Simulation summary

compound  space group  case  functional  result
double perovskite Cs2NaSbCl6  Fm-3m, No. 225  neutral V_{Cl}, 40-atom host supercell, chemical potentials taken from the elemental phases  SevenNet-0 (machine-learned potential)  formation energy 1.7 eV
CdHgMgO3  Cc, No. 9  -  MACE-MPA-0 (machine-learned potential)  formation energy -1.4 eV per atom